## CdSe (cadmium selenide) (P6$_3$mc, no. 186), Ag$_\text{Cd}$, Wyck. 2b, frac. coords. 1/3 2/3 0.25
HSE06 results
remark: further charges may be stable
transition level above valence band (0/-1): 0.47 eV
transition level below conduction band (0/-1): 1.08 eV

## La$_3$AlCrS$_7$ (0 0 1) surface (P2$_1$, no. 4), S termination above S and La
r²SCAN results
surface energy: 0.77 J/m2

## Y2OS2 (P21/c), Zr on Y's site, site 4e at 0.08 0.14 0.32
r2SCAN with HSE06 band edges results
remark: further charges may be stable
transition level above valence band (+1/0): 2.77 eV
transition level below conduction band (+1/0): 0.81 eV

## sinoite (disilicon dinitride oxide), (F$_\text{O}$–H$_\text{i}$) defect complex
HSE06 results
remark: the host may rearrange around F_O–H_i(0)
binding energy (positive if they attract) (F_O(+1) + H_i(-1) → F_O–H_i(0)): 2.87 eV

## CaAs$_2$O$_6$ (P$\bar{3}$1m, no. 162), V$_\text{O}$
r2SCAN with HSE06 band edges results
remark: further charges may be stable
zero phonon line (hole capture at charge 0): 2.89 eV
relaxation energy (hole capture at charge 0): 1.51 eV
mean phonon energy (hole capture at charge 0): 53 meV
lower bound on the Huang Rhys factor (hole capture at charge 0): 28.7
classical barrier to nonradiative capture (hole capture at charge 0): 0.31 eV
emission peak if radiative (hole capture at charge 0): 1.37 eV

## L12 PdCu$_3$, V$_\text{Pd}$ (q = 0), under palladium-rich conditions
r²SCAN results
formation energy: 1.84 eV

## NaRhZrO4 (Imma), Mg on Na's site
DD-RSH-CAM results
transition level above valence band (+1/0): 2.83 eV
transition level below conduction band (+1/0): 1.91 eV

## Sb$_2$S$_3$ (antimony sulfide) (C2/m, no. 12), H$_\text{i}$, in the growth environment that most promotes this defect
r2SCAN+rVV10 with HSE06 band edges results
formation energy with Fermi level at valence band top (charge +1): -0.01 eV
formation energy with Fermi level at valence band top (charge -1): 2.40 eV

## Mg$_2$In (10$\bar{1}$0) surface (P$\bar{6}$2m, no. 189), Mg termination above In, Mg and Mg$_2$In
r²SCAN results
work function: 3.93 eV

## Cu$_2$CdSn$_{0.333}$Ge$_{0.667}$Se$_4$ (I$\bar{4}$2m, no. 121), random-alloy phase
r²SCAN results
volume: 23.6 Å³/atom

## Bi$_2$Si$_3$O$_9$ (0001) surface (P6$_3$/m, no. 176), Bi termination above 3 O, from the bulk band edges
HSE06 results
ionization potential: 5.31 eV

## (Lu$_{0.75}$Ho$_{0.25}$)$_2$Ge$_2$O$_7$ (P4$_1$2$_1$2, no. 92), random-alloy phase
HSE06 results
remark: 4f levels left out
calculated gap bowing: 0.01 eV

## AgSiF5 (C2/c), (110) surface, terminated by F over Ag, from the bulk band edges
r²SCAN results
ionization potential: 7.43 eV

## ordered Hf$_{0.75}$Zr$_{0.25}$O$_2$ (I$\bar{4}$2m, no. 121)
r²SCAN results
nearest neighbours (Hf–O): 2.06 Å
nearest neighbours (Zr–O): 2.07 Å

## Ba$_2$SmOsO$_6$ (1 1 1) surface (Fm$\bar{3}$m, no. 225), half a layer of Sm termination above Ba, from the bulk band edges
r²SCAN results
remark: The ionisation energy lies outside the usual range, so it may be wrong; 4f levels left out
ionization potential: 1.57 eV

## NiSO$_4$ (nickel(II) sulfate) (Cmcm, no. 63), (1 1 2) slab, O termination above O
r2SCAN+U results
outer atoms move out from slab middle (O): 0.10 Å